r2SCAN+rVV10 run on Y2SnBi (Cmcm) finished: colour CIELAB (L*) = 72, colour CIELAB (a*) = 0.00, colour CIELAB (b*) = -2, colour CIELAB (C*) = 2
r2SCAN run on PdAu2Sn4 (R-3m) finished: colour CIELAB (L*) = 88, colour CIELAB (a*) = -1, colour CIELAB (b*) = 1, colour CIELAB (C*) = 2
r2SCAN run on La2Ir2Si2C (C2/m) finished: colour CIELAB (L*) = 73, colour CIELAB (a*) = 1, colour CIELAB (b*) = 2, colour CIELAB (C*) = 2
r2SCAN run on Sc6AsTe3Se2 (C2/m) finished: colour CIELAB (L*) = 57, colour CIELAB (a*) = 6, colour CIELAB (b*) = 0.00, colour CIELAB (C*) = 6
r2SCAN run on VMo2Al (P42/mmc) finished: colour CIELAB (L*) = 81, colour CIELAB (a*) = 0.00, colour CIELAB (b*) = 1, colour CIELAB (C*) = 1
r2SCAN run on Sr3Au11 (Immm) finished: colour CIELAB (L*) = 79, colour CIELAB (a*) = 9, colour CIELAB (b*) = 9, colour CIELAB (C*) = 13
r2SCAN+rVV10 run on Y5SnBi4 (I4/m) finished: colour CIELAB (L*) = 65, colour CIELAB (a*) = 1, colour CIELAB (b*) = -4, colour CIELAB (C*) = 4
r2SCAN run on ScFePd6 (P4/mmm) finished: colour CIELAB (L*) = 80, colour CIELAB (a*) = -2, colour CIELAB (b*) = -7, colour CIELAB (C*) = 7
r2SCAN run on Ru2HfAl (P4/mmm) finished: colour CIELAB (L*) = 69, colour CIELAB (a*) = -2, colour CIELAB (b*) = -4, colour CIELAB (C*) = 5
r2SCAN run on Zr6AuAl (P4/mmm) finished: colour CIELAB (L*) = 81, colour CIELAB (a*) = 1, colour CIELAB (b*) = 6, colour CIELAB (C*) = 6
r2SCAN run on Pd3PtSi2 (Pmc21) finished: colour CIELAB (L*) = 79, colour CIELAB (a*) = -3, colour CIELAB (b*) = 5, colour CIELAB (C*) = 5
r2SCAN+rVV10 run on La4SiPTe2 (P2/m) finished: colour CIELAB (L*) = 61, colour CIELAB (a*) = -3, colour CIELAB (b*) = -6, colour CIELAB (C*) = 6
r2SCAN+rVV10 run on Y4GeTe3 (I4/mmm) finished: colour CIELAB (L*) = 62, colour CIELAB (a*) = 0.00, colour CIELAB (b*) = -1, colour CIELAB (C*) = 1
r2SCAN run on La2Rh4GeSi3 (P-4m2) finished: colour CIELAB (L*) = 72, colour CIELAB (a*) = 7, colour CIELAB (b*) = 2, colour CIELAB (C*) = 7
r2SCAN run on Zr10Zn3Bi3 (P-62m) finished: colour CIELAB (L*) = 77, colour CIELAB (a*) = -1, colour CIELAB (b*) = 8, colour CIELAB (C*) = 8
r2SCAN run on Sc3IrGa3Si2 (P-62m) finished: colour CIELAB (L*) = 75, colour CIELAB (a*) = 3, colour CIELAB (b*) = -3, colour CIELAB (C*) = 5
r2SCAN run on Ba6PdPtIn (P312) finished: colour CIELAB (L*) = 79, colour CIELAB (a*) = 0.00, colour CIELAB (b*) = 26, colour CIELAB (C*) = 26
r2SCAN run on Y8BSe4S3 (R-3m) finished: colour CIELAB (L*) = 64, colour CIELAB (a*) = 8, colour CIELAB (b*) = 26, colour CIELAB (C*) = 27
r2SCAN+rVV10 run on Sc4BiSb3 (I4/mmm) finished: colour CIELAB (L*) = 73, colour CIELAB (a*) = 1, colour CIELAB (b*) = 0.00, colour CIELAB (C*) = 1
r2SCAN run on Sr2Ni4BiSb3 (P-4m2) finished: colour CIELAB (L*) = 67, colour CIELAB (a*) = 8, colour CIELAB (b*) = 7, colour CIELAB (C*) = 11
r2SCAN run on TiNiAs2 (Pnma) finished: colour CIELAB (L*) = 75, colour CIELAB (a*) = 2, colour CIELAB (b*) = 1, colour CIELAB (C*) = 2
r2SCAN run on BaCaAu4In2 (R-3m) finished: colour CIELAB (L*) = 85, colour CIELAB (a*) = -5, colour CIELAB (b*) = 19, colour CIELAB (C*) = 19
r2SCAN run on LaPd2Zn9 (I41/amd) finished: colour CIELAB (L*) = 84, colour CIELAB (a*) = -3, colour CIELAB (b*) = 7, colour CIELAB (C*) = 8
r2SCAN run on V2RuGa (F-43m) finished: colour CIELAB (L*) = 82, colour CIELAB (a*) = 0.00, colour CIELAB (b*) = -1, colour CIELAB (C*) = 1
r2SCAN run on Ti2IrCu (Fm-3m) finished: colour CIELAB (L*) = 70, colour CIELAB (a*) = -2, colour CIELAB (b*) = -5, colour CIELAB (C*) = 5
r2SCAN run on MoGa12Al6 (R-3) finished: colour CIELAB (L*) = 87, colour CIELAB (a*) = 1, colour CIELAB (b*) = 0.00, colour CIELAB (C*) = 1
r2SCAN run on TiCuSn (P63/mmc) finished: colour CIELAB (L*) = 71, colour CIELAB (a*) = 3, colour CIELAB (b*) = -3, colour CIELAB (C*) = 4
r2SCAN run on Sc4Ir2Ag (R-3m) finished: colour CIELAB (L*) = 74, colour CIELAB (a*) = 0.00, colour CIELAB (b*) = 7, colour CIELAB (C*) = 7
r2SCAN run on Hf6PdGa2 (P-62m) finished: colour CIELAB (L*) = 77, colour CIELAB (a*) = -1, colour CIELAB (b*) = -3, colour CIELAB (C*) = 3
r2SCAN run on LaCuGaGe2 (I-4m2) finished: colour CIELAB (L*) = 79, colour CIELAB (a*) = 2, colour CIELAB (b*) = -1, colour CIELAB (C*) = 2
r2SCAN run on CaAg4 (I4/m) finished: colour CIELAB (L*) = 89, colour CIELAB (a*) = -2, colour CIELAB (b*) = 5, colour CIELAB (C*) = 6
r2SCAN run on Zr3ZnN (Pm-3m) finished: colour CIELAB (L*) = 77, colour CIELAB (a*) = 4, colour CIELAB (b*) = -5, colour CIELAB (C*) = 6